HSE run on N dangling bond (backed by three Si) with added F near the interface of Si3N4 on Si(111), z = 5.1 Å into amorphous Si₃N₄, with z = 0 at interface 1 (remark: one site in one model; the site was built around H, so may be tight; a lower structure may be missing; not checked against measurements) finished: binding energy (positive if bound) relative to interstitial F 5.2 Å into the amorphous Si3N4 (Fermi level at the VBM of Si) = -1.78 eV, binding energy (positive if bound) relative to interstitial F 5.2 Å into the amorphous Si3N4 (Fermi level at mid-gap of Si) = -2.90 eV, binding energy (positive if bound) relative to interstitial F 5.2 Å into the amorphous Si3N4 (Fermi level at the CBM of Si) = -4.03 eV